Simulation summary

r²SCAN+rVV10 gives a gain peak (mostly the antisymmetric C-H stretch of CH3 bonded to N; the higher in wavenumber of 2 such) in the infrared difference spectrum (after less before, reacting groups only, field normal to the surface, 20 cm-1 line width) of the step Si-H* + HfCp(NMe2)3 → Si-Hf(C5H5)(NMe2)2* + HNMe2 on dimerized Si(100) slab (2×1 reconstruction, one terminal H per dimer atom) (1.2 nm² cell) (remark: not checked against measurements; the product may have lower forms) an IR band strength gained per cell, quoted for a single line with the same peak height of 3.2 km/mol. r²SCAN+rVV10 gives a gain peak (mostly the symmetric N-H stretch of weakly hydrogen-bonded NH2 bonded to N) in the infrared difference spectrum (after less before, reacting groups only, field normal to the surface, 20 cm-1 line width) of the step O-MoCl4* + N2H4 → O-MoCl3(NHNH2)* + HCl (earlier: MoCl5 binds at O-H and loses Cl as HCl) on α-cristobalite SiO2(101) with 4.9 single silanols per nm² (1.6 nm² cell) (remark: not checked against measurements; the product may have lower forms) an IR band strength gained per cell, quoted for a single line with the same peak height of 29 km/mol.